Computed values

a parallel bilayer of WSi2N4 on MoSi2N4 in AbBcBbA AbBcBbA stacking, sites lettered from the bottom, anions in capitals, strained to a common lattice | r²SCAN+rVV10 (remark: not checked against measurements) | energy relative to AbBcBbA BcCaCcB stacking 63.96 meV per unit cell | interlayer spacing d (between the facing atomic planes) 3.494 angstrom | change in electrostatic potential from the bottom vacuum to the top vacuum 1.5 mV